YScAlInN4 (space group P2/m), neutral Y-on-Sc antisite, 32-atom cell
functional: GW (G0W0 from HSE06)
calculated widest gap near the Fermi level: 2.611 eV
calculated gap between filled and empty levels: 2.611 eV